DFT results

With r2SCAN+rVV10, we obtain for the reaction C2H5* + H* → C2H6(g) (recombinative desorption) at the two atoms of one dimer (Ga-C2H5 and P-H) on otherwise clean GaP(001)-2×4 with mixed dimers (2.36 nm² cell) (remark: the surface rearranged as it relaxed) a ZPE correction to E_a of -0.08 eV and a ZPE correction to the reaction energy, to the separated products of 0.06 eV. Calculations on the reaction O-H* + B(NMe2)3 → O-B(NMe2)2* + HNMe2 (first ligand exchange) on hydroxylated Al2O3(0001) of the α phase, with 15.3 bridging OH groups per nm² (in-plane supercell area of 1.37 nm²) with r2SCAN+rVV10 yield a ZPE contribution to E_a (from the adsorbed state) of 0.00 eV, a zero-point energy of the transition state relative to that of the isolated reactants of 0.02 eV, a zero-point vibrational energy (ZPVE) correction to the adsorption energy prior to reaction of 0.02 eV and a ZPE contribution to ΔE_rxn (separated products relative to separated reactants) of -0.06 eV. With r2SCAN+rVV10, we obtain for the ligand transfer F* + WCl6 → Cl* + WFCl5, which hands Cl to a top Zn atom (originally bonded to 4 F and 1 O) on fluorinated wurtzite ZnO(10-10), with 11.9 F per nm² (1.34 nm² cell) (remark: the surface is metastable, as it has a lower form) a ΔE_ZPE for the barrier measured from the adsorbed state of 0.00 eV, a zero-point correction to the apparent activation barrier, measured from the separated reactants of 0.01 eV, a zero-point energy contribution to the adsorption energy prior to reaction of 0.02 eV and a ZPVE correction to ΔE_rxn (separated products relative to separated reactants) of 0.00 eV. With r2SCAN+rVV10, we obtain for the reaction AsH3(g) + Cl* → AsH2* + HCl(g) (exchange with a surface group; the molecule's H atom bonds to the surface group's Cl atom, and the rest of the molecule stays on the surface) at a surface In atom at the trench's edge on β2(2×4) InAs (001) slab with an otherwise bare surface (neighbouring As atom carrying H, lateral cell area 2.96 nm²) a ZPE(TS) − ZPE(adsorbed state) of -0.11 eV, a ΔZPE of the transition state relative to the separated reactants of -0.07 eV, a ZPE contribution to the adsorption energy of the precursor state before reaction of 0.05 eV and a ZPE(separated products) − ZPE(separated reactants) of -0.02 eV. With r2SCAN+rVV10, we obtain for the reaction NMe2* → NMe* + CH3* (ligand's decomposition on a metal; following HNMe2 → NMe2* + H) on uncovered Rh(111) surface (A = 0.99 nm² per surface cell) (remark: r2SCAN+rVV10's magnetism here may be an artefact) a ΔE_ZPE of activation of -0.08 eV and a ZPE(final state) − ZPE(initial state) of -0.07 eV. Calculations on the reaction Ga(C2H5)3(g) + H* → Ga(C2H5)2* + C2H6(g) (exchange with a surface group; the molecule's C atom bonds to the surface group's H atom, and the rest of the molecule stays on the surface) at a surface Al atom on H-covered AlN(0001) (H on three top atoms in four, 1.00 nm² cell) with r2SCAN+rVV10 (remark: the saddle covers only a later part of the step) yield a ΔZPE of the activation barrier (from an intermediate) of -0.13 eV and a ΔZPE of the transition state relative to the separated reactants of -0.08 eV. Calculations on the etch step (*Ge)(*GeH)2Ge(OH) + H2O(g) → (*GeH)2Ge(OH)2 + *GeH (H2O breaking the Ge-Ge back bond) on Ge(110), with one H on each top Ge atom (1.36 nm² cell) with r2SCAN+rVV10 (remark: the saddle covers only part of the step) yield a zero-point vibrational energy (ZPVE) correction to the barrier height from the adsorbed state of -0.13 eV and a ZPE(TS) − ZPE(separated reactants) of -0.06 eV. Calculations on the etch step CCl4(g) → CCl3 (on 1 Ru) + Cl (on 1 Ru), where the CCl3 is held only through its Cl, with no bond from its C to the surface (CCl4 breaking its C-Cl bond) on bare (110) facet of RuO2 (surface area of 1.18 nm² per cell) with r2SCAN+rVV10 (remark: r2SCAN+rVV10's magnetism here may be an artefact) yield a ΔE_ZPE for the barrier measured from the adsorbed state of -0.03 eV, a zero-point correction to the apparent activation barrier, measured from the separated reactants of 0.01 eV and a zero-point energy contribution to the adsorption energy prior to reaction of 0.04 eV. With r2SCAN+rVV10, we obtain for the reaction N-H* + W(NtBu)2(NMe2)2 → N-W(NtBu)(NHtBu)(NMe2)2* (addition across a double bond) on β-Si3N4(0001) surface with 6.0 NH2/nm² and 6.0 NH/nm² (in-plane supercell area of 1.50 nm²) a ZPE contribution to E_a (from the adsorbed state) of -0.15 eV, a zero-point energy of the transition state relative to that of the isolated reactants of -0.15 eV, a zero-point vibrational energy (ZPVE) correction to the adsorption energy prior to reaction of 0.00 eV and a ΔZPE of reaction from the separated reactants to the product of -0.01 eV. With r2SCAN+rVV10, we obtain for the etch step *TaOCl2 + *Cl → TaOCl3(g) (the Ta is an adatom, and takes Cl from the terrace) on Ta(110) with a terrace Cl coverage of 3.3 nm⁻² (surface area of 1.23 nm² per cell) a ZPE correction to E_a of -0.01 eV and a ZPE correction to ΔE_r to the separated products of -0.01 eV. Calculations on the reaction WF6 → WF5* + F* (dissociative adsorption) on bare Pd(111) (1.05 nm² cell) with r2SCAN+rVV10 (remark: r2SCAN+rVV10's magnetism here may be an artefact) yield a ZPE(TS) − ZPE(adsorbed state) of -0.01 eV, a ΔZPE of the transition state relative to the separated reactants of -0.03 eV, a ZPE contribution to the adsorption energy of the precursor state before reaction of -0.01 eV and a ΔZPE of reaction (separated reactants → product) of -0.03 eV. With r2SCAN+rVV10, we obtain for the reaction O-SiMe3* + Zr(NMe2)4 → O-Zr(NMe2)3* + SiMe3(NMe2) (inhibitor's displacement; following O-H* + SiMe3(NMe2) → O-SiMe3* + HNMe2; the grafted Si is bonded to one O of the surface) on α-cristobalite SiO2(101) with 4.9 single silanols per nm² (1.63 nm² cell) (remark: the saddle may be that of another motion) a ZPE(TS) − ZPE(adsorbed state) of -0.04 eV and a ΔZPE of the transition state relative to the separated reactants of -0.04 eV.